[PBEsol on HSE06 geometries] wurtzite GaN (P63mc), interstitial Ir, charge +2, spin 1/2, about Cs symmetry, nucleus: Ga with 4 N at 1.92 to 1.96 Å, 5.45 Å from the atom with the most spin (remark: this charge is never the stable one; the isotropic part lacks core polarization): isotropic hyperfine parameter a(⁶⁹Ga) = 7.55 MHz, dipolar hyperfine coupling T(⁶⁹Ga) (A∥ = A_iso + 2T) = 2.89 MHz